| Compound | Case | Functional | Remark | log10 kf (kf in s⁻¹, ZPE-corrected) at 125 °C | log10 kf (kf in s⁻¹, ZPE-corrected) at 400 °C |
|---|---|---|---|---|---|
| a Si dangling bond (backed by two O and one Si) near the interface of SiO2 on Si(110) | 1.4 Å into the amorphous SiO2 from interface 1, total charge 0, reaction: Si-H + HCl → Si-Cl + H2 | HISS + transition-state theory with a kT/h prefactor | one path at one site in one model; not checked against measurements | -4.9 | 2.6 |